Computed values

HSE06 hybrid DFT predicts that rhombohedral KYTe₂ [R-3m, #166] has a theoretical band gap Eg of 1.97 eV.

r2SCAN+rVV10 predicts that monoclinic KNa₂ErI₆ [C2, #5] has a modulus of rigidity (G) of 7 GPa and an E of 17 GPa.

r2SCAN+rVV10 gives tetragonal AgCuInGaTe₄ [I-4, #82] an atomic volume of 30.0 Å³ per atom.

r2SCAN meta-GGA gives PdCrO₂ delafossite a net magnetic moment μ of 0.00 μB/atom.

r2SCAN+rVV10 predicts that antiperovskite Sc₃InC [Pm-3m, #221] has a modulus of rigidity (G) of 91 GPa and an E of 213 GPa.

the study of adsorption in HSE06+D4 (starting from r2SCAN+rVV10's structures) gives a (102) slab of tetragonal AgCd₂InSe₄ [I-42m, #121] (slab: large) (remark: at this coverage) a HSE06+D4 adsorption energy of hydrogen of 0.82 eV.

r2SCAN+rVV10 predicts that orthorhombic Tl₂Cu₂SnTe₄ [Fmm2, #42] has a modulus of rigidity (G) of 18 GPa and an E of 45 GPa.

r2SCAN meta-GGA predicts that orthorhombic Ba₂₄Sr₁₁ZrO₃₆ [Pmmm, #47] has a calculated density of 5.79 g/cc, a signed distance to the hull of all other phases (positive above) of 41 meV per atom, an atomization energy per atom of 5.26 eV per atom and a density of states at the Fermi level of 0.13 per eV per atom.

r2SCAN meta-GGA gives tetragonal ScPd₂Zn [I4/mmm, #139] a theoretical band gap Eg of 0.00 eV.

r2SCAN+rVV10 predicts that the (001) surface of La2Te2S [Cmc21] (remark: may be polar) has a specific surface energy of 0.71 J/m².

r2SCAN meta-GGA gives triclinic Zn₇Hf₈SbF₄₈ [P-1, #2] a calculated density of 4.93 g/cc, a signed distance to the hull of all other phases (positive above) of 55 meV per atom and an atomization energy per atom of 5.10 eV per atom.

r2SCAN meta-GGA predicts that a (100) slab of monoclinic Tl₂HfTe₃ [P2₁/m, #11] has a specific surface energy of 0.13 J/m².

G0W0@r2SCAN, with the vacuum from r2SCAN predicts that a (001) slab of β-distrontium silicate (atoms: as cut) has a quasiparticle ionisation energy (IE) from G_0W_0 of 5.73 eV and a depth of the G0W0 quasiparticle conduction band edge below the vacuum level of -1.77 eV.

r2SCAN+rVV10 gives monoclinic AgCuSiTe₃ [P2₁/m, #11] a net magnetic moment μ of 0.00 μB/atom.

r2SCAN+rVV10 gives a (010) slab of monoclinic KBiO₂ [C2/c, #15] a specific surface energy of 0.33 J/m².

r2SCAN meta-GGA predicts that a (10-11) slab of hexagonal RaIn₂P₂ [P6₃/mmc, #194] has a specific surface energy of 0.66 J/m².

r2SCAN meta-GGA predicts that a (120) slab of orthorhombic vanadium antimonate [Pnna, #52] (remark: perhaps lowered by a distortion) has a specific surface energy of 0.51 J/m².

r2SCAN meta-GGA gives a (10-1) slab of monoclinic Na₂Zn(PO₄)(OH) [P2₁/c, #14] a specific surface energy of 0.58 J/m².

r2SCAN meta-GGA predicts that Ti2Nb2C3 [R-3m] (no spin) has a calculated density of 6.26 g/cc, an atomization energy per atom of 7.16 eV per atom and a density of states at the Fermi level of 0.32 per eV per atom.

r2SCAN meta-GGA predicts that LiAlZrO4 [Imma] has an atomic volume of 11.1 Å³ per atom.

r2SCAN meta-GGA gives tetragonal Ca₇Ge₃N₂ [I4/mmm, #139] a site magnetic moment (max.) of 0.55 μB, a μ_0M_s of 0.00 T, an absolute DOS spin polarization at EF of 0.00 % and an E(lowest non-FM order) − E(FM) of -55 meV per magnetic atom.

r2SCAN meta-GGA predicts that a (20-1) slab of monoclinic Hf₅Zr₃N₂ [C2/m, #12] has a WF of 4.20 eV.

r2SCAN+rVV10 predicts that orthorhombic BaSr(O₂)₂ [Cmmm, #65] has a net magnetic moment μ of 0.00 μB/atom.

HSE06 hybrid DFT gives rhombohedral CaGeN₂ [R-3m, #166] a theoretical smallest direct gap of 3.08 eV.